compound  symmetry  case  functional  remark  result
ZrMoO4  I41/amd  -  hybrid DFT (HSE06)  -  hole conductivity effective mass (directional harmonic mean) 2.135 mₑ
VPd2Zn  P4/mmm  (110) surface, 7.7 Å film  SevenNet-l3i5 (machine-learned potential)  -  surface formation energy 1.33 J m⁻²
HfLi2TeO6  R3, No. 146  phosphorus on the oxygen site (PO) (4-fold site), on 1 of 24 sublattice sites  EV93  -  M_tot per cell 0.999 μB; maximum local spin moment 0.362 μB
Hf4VN4  I4/m  (110) surface, 14.6 Å film  DFT (r2SCAN)  -  near-Fermi-level density of states (DOS, window half-width ≈ 0.2 eV) 0.407 states/eV per atom
RaPtBiO6  P312  neutral O vacancy, 27-atom cell  hybrid DFT (HSE06)  -  near-Fermi-level density of states (DOS, window half-width ≈ 0.4 eV) 0.436 states/eV per atom
Ni2Ru5(11-20) surface  R-3m, No. 166  5.3 Å thick layer  DFT (r2SCAN)  -  mean distance to the closest neighbouring atom 2.461 Å; height difference between the highest and lowest nuclei in the film 3.694 Å; minimum nearest-neighbour distance 2.432 Å
powellite (MoCaO4)  -  nickel on the molybdenum site (NiMo), on 1 of 4 sublattice sites  hybrid DFT (HSE06)  -  calculated occupied-unoccupied gap 1.606 eV; M_tot per cell 4 μB; maximum local spin moment 1.123 μB
InCdCsP2(100) surface  C2/m, No. 12  13.7 Å thick layer  sX-LDA  -  ionization potential (IP) 3.94 eV
Bi2CdK4(11-20) surface  R-3m, No. 166  12.2 Å thick layer  hybrid DFT (HSE06)  -  ionization potential (IP) 3.27 eV
MoNb7  P4/mmm, No. 123  neutral molybdenum on the niobium site (MoNb) (site 2 of 4), supercell of 32 atoms  HISS  -  near-Fermi-level density of states (DOS, window half-width ≈ 0.4 eV) 1.020 states/eV per atom
Fe2YGeP  I4mm, No. 107  neutral vacant yttrium site (VY), 25-atom host supercell, chemical potentials taken from the elemental phases  DFT-PBEsol  -  energy of formation 4.56 eV
ordered Ge0.2Si0.8  I-4m2, No. 119  -  DFT (r2SCAN)  -  cell parameter a 3.878 Å; c-axis lattice parameter 27.41 Å
AlZnPdBa(11-20) surface  R3m, No. 160  10.9 Å thick layer  hybrid DFT (HSE06)  -  calculated band gap 0.00 eV
BaPd2GeAs  I4/mmm  neutral Pd vacancy (5-fold site), 30-atom cell  HISS  -  near-Fermi-level density of states (DOS, window half-width ≈ 0.4 eV) 0.295 states/eV per atom
Al2GeSe  I-42d, No. 122  -  hybrid DFT (HSE06)  -  calculated minimum direct energy gap 2.025 eV
Ga11Al2Ag13O26  P-1, No. 2  far configuration  PET-OMat-S (machine-learned potential)  -  E_int of the pair (< 0 for attraction) -0.006 eV
LaCs3I6  P42/m, No. 84  rubidium on the cesium site (RbCs) (next to 2 Cs and 8 I), on 1 of 12 sublattice sites  DFT-PBEsol  -  calculated largest gap near EF 3.300 eV; calculated occupied-unoccupied gap 3.300 eV
IrSiTe  P21/c  (001) surface, 11.6 Å film  HSE12s  -  workfunction 4.67 eV
AlN  F-43m  Ru substituting for Al, 3.7% Ru  DFT (LDA)  doubtful: the moment doesn't fit the electron count, so bands are partly filled on this k-mesh  M_tot per cell 0.847 μB; maximum local spin moment 0.361 μB
NiCrN2(110) surface  I-42d, No. 122  6.1 Å thick layer  DFT (LDA)  -  workfunction 5.50 eV
ordered Ba0.5Ca0.5Au(110) surface  P4/mmm, No. 123  10.6 Å thick layer  DFT (r2SCAN)  -  surface formation energy 0.56 J m⁻²
YMn2Si2  I4/mmm  (100) surface, 3.8 Å film  TM  doubtful  spin polarisation in the vicinity of the Fermi level -27.94 %
LiKO(110) surface  Cmce, No. 64  12.8 Å thick layer  HISS  -  calculated band gap 3.08 eV
Ga7InAs3Sb5  Pm, No. 6  neutral vacant arsenic site (VAs) (site 2 of 3), supercell of 32 atoms  mBEEF  -  calculated occupied-unoccupied gap 0.000 eV